DFT results

Within r²SCAN+rVV10, the reaction O-InMe2* + H2Se → O-InMe(SeH)* + CH4 (co-reactant's ligand exchange; following O-H* + InMe3 → O-InMe2* + CH4; the grafted In is bonded to one O and one OH of the surface) on α-cristobalite SiO2(101) surface with 4.9 single silanol groups/nm² (1.63 nm² cell) (remark: not checked against measurements) is found to have an E_ads before reaction (negative = bound) of -0.42 eV, a reaction energy with reactants and products at infinite separation of -1.42 eV, a reaction energy ΔE at the best site sampled, with reactants and products at infinite separation of -1.54 eV, a ΔE (separated reactants → adsorbed products, before desorption) of -1.55 eV and a desorption energy of the gas-phase product of 0.13 eV.